| formula | space group | theory | remark | result |
|---|---|---|---|---|
| WB2(10-12) covered by Sn(110), coincidence cell 3 | - | r2SCAN+rVV10 | - | interface separation energy 2.03 J/m²; d_min (film–substrate) 2.41 Å; work function difference (film minus the substrate) -0.201 eV |
| TiTa3C4 | Pm-3m | r²SCAN | - | average volume per atom 10.9 Å³ per atom |
| CaZn2P2(0001) covered by Pd(111) | - | r2SCAN+rVV10 | - | d_min (film–substrate) 2.41 Å; dipole-induced potential shift at the interface 1.25 eV |
| UN2(111) covered by MgAl2Se4(0001) | - | r2SCAN+rVV10 | - | interface separation energy 0.514 J/m²; d_min (film–substrate) 3.31 Å; dipole-induced potential shift at the interface -0.838 eV |
| HfS2 on SnSe2 | - | r2SCAN+rVV10 | - | E_bind 13.2 meV/Å^2; separation between the two sheets 3.41 Å; interface dipole (ID) 0.0470 eV |
| cubic HfO2(111) covered by W2C(101) | - | r2SCAN+rVV10 | this method failed a lab check: work of separation | interface separation energy 1.95 J/m² |
| FeNi3(100) covered by Li(100) | - | r2SCAN+rVV10 | - | interface separation energy 2.50 J/m²; d_min (film–substrate) 2.48 Å; work function difference (film minus the substrate) -1.75 eV |
| Ga0.875In0.125As/In0.5625Al0.25Ga0.1875As0.8125P0.1875 heterostructure on a (001) GaAs substrate | - | HSE06 + SOC | - | conduction band offset (second layer relative to the first layer) 0.0598 eV; valence band offset (first layer relative to the second layer) 0.0901 eV; calculated E_g(first layer) 1.09 eV; calculated E_g(second layer) 1.24 eV |
| Pm-3m BaZrO3(110) on I-43d Sc4C3(110) | - | r2SCAN+rVV10 with HSE06 band edges | - | valence band offset (film relative to the substrate) -4.31 eV; conduction band offset (film relative to the substrate) -0.598 eV |
| NaO(10-10)/NaF(100) interface | - | r2SCAN+rVV10 with HSE06 band edges | - | valence band offset (film relative to the substrate) 4.16 eV; conduction band offset (film relative to the substrate) -0.696 eV |
| InF3(0001)/CaF2(111) interface | - | r2SCAN+rVV10 with HSE06 band edges | - | valence band offset (film relative to the substrate) -0.818 eV; conduction band offset (film relative to the substrate) -3.87 eV |
| P4/mmm FeNi(101) on P63/mmc CrSb(0001) | - | r2SCAN+rVV10 | - | interface separation energy 2.69 J/m²; d_min (film–substrate) 2.27 Å; work function difference (film minus the substrate) 1.60 eV |
| cubic TaN(100) covered by ScSb(100) | - | r2SCAN+rVV10 | - | interface separation energy 1.28 J/m²; d_min (film–substrate) 2.18 Å; work function difference (film minus the substrate) 1.15 eV |
| β-In0.5Al0.5GaO3/β-Ga1.5In0.5O3 heterostructure on a (−201) β-In0.5Al0.5GaO3 substrate | - | a dielectric-dependent hybrid + SOC | this method failed a lab check: barrier for holes | valence band offset (first layer relative to the second layer) 0.0920 eV |
| P21/m Ir4Si5(001) on Cmcm ZrSi2(010) | - | r2SCAN+rVV10 | - | interface separation energy 3.35 J/m²; d_min (film–substrate) 2.40 Å; work function difference (film minus the substrate) 0.709 eV |
| WO3(001) covered by ScAs(100) | - | r2SCAN+rVV10 | - | d_min (film–substrate) 2.06 Å; dipole-induced potential shift at the interface -2.17 eV |
| GeSi7 | R3m, rhombohedral | HSE06 with spin-orbit coupling where it matters, at 300 K | - | HSE06 electron DOS mass 1.10 m0 |
| Ag2GeO3(001) covered by YP(100) | - | r2SCAN+rVV10 | this method failed a lab check: work of separation | interface separation energy 1.97 J/m² |
| SrMoO4(001)/LaCuOS(102) interface, coincidence cell 2 | - | r2SCAN+rVV10 with HSE06 band edges | - | valence band offset (film relative to the substrate) -3.33 eV; conduction band offset (film relative to the substrate) -1.00 eV |
| K3Sb(10-11) covered by FeSe2(010) | - | r2SCAN+rVV10 | - | interface separation energy 0.872 J/m²; d_min (film–substrate) 2.71 Å; dipole-induced potential shift at the interface 3.24 eV |
| PtSe2/Bi2Te3 heterobilayer | - | r2SCAN+rVV10 with HSE06 band edges | this method failed a lab check: barrier for holes | valence band offset (bottom layer relative to the top layer) 0.139 eV |
| P-4m2 Si3Ge(110) [diamond structure (100)] on C2/m As2Te3(001) | - | r2SCAN+rVV10 | - | interface separation energy 1.79 J/m²; d_min (film–substrate) 2.38 Å; dipole-induced potential shift at the interface -0.114 eV |
| SmSI(0001) covered by Bi2S3(100) | - | r2SCAN+rVV10 | - | interface separation energy 0.182 J/m²; d_min (film–substrate) 3.66 Å; dipole-induced potential shift at the interface 0.156 eV |
| Bi2Te3(0001) covered by Si(111) | - | r2SCAN+rVV10 | - | d_min (film–substrate) 2.74 Å |
| PbI2(0001) [4H polytype]/MgF2(101) interface, coincidence cell 2 | - | r2SCAN+rVV10 with HSE06 band edges | - | valence band offset (film relative to the substrate) 3.94 eV; conduction band offset (film relative to the substrate) -3.49 eV |
| CuAlS2(101)/GaAs(110) interface | - | r2SCAN+rVV10 with HSE06 band edges | - | valence band offset (film relative to the substrate) -0.795 eV; conduction band offset (film relative to the substrate) 1.03 eV |
| CaTiO3/KTaO3 on SrTiO3(001) | - | a dielectric-dependent hybrid + SOC | - | valence band offset (first layer relative to the second layer) 0.247 eV; calculated E_g(first layer) 3.83 eV; calculated E_g(second layer) 3.85 eV |
| Im-3m Ta(110) on Pm-3m LaAlO3(110) | - | r2SCAN+rVV10 | - | d_min (film–substrate) 2.15 Å; dipole-induced potential shift at the interface 1.99 eV |
| KF(100)/LiBr(100) interface, coincidence cell 2 | - | r2SCAN+rVV10 with HSE06 band edges | - | valence band offset (film relative to the substrate) -2.00 eV; conduction band offset (film relative to the substrate) 0.269 eV |
| Fe3Ta on top of ZrO2 | - | r²SCAN | a learned potential made the glass; this method failed a lab check: effective work function on HfO₂ | effective work function 4.02 eV |
| Im-3m W(110) on Pnma Ca3SiO(001) | - | r2SCAN+rVV10 | - | d_min (film–substrate) 2.99 Å; dipole-induced potential shift at the interface 2.54 eV |
| Bi2SiO5(110) covered by MgAs4(100) | - | r2SCAN+rVV10 | - | interface separation energy 0.939 J/m²; d_min (film–substrate) 1.99 Å; dipole-induced potential shift at the interface 0.963 eV |